tetragonal Ti2ZrCoRh2 [I4mm, no. 107] was studied in HSE12 (remark: doubtful: it includes the strain energy of another functional's geometry), where its energy of mixing from Ti2ZrCo3 and Ti2ZrRh3 in the P4/mmm structure equals -159.1 meV/atom.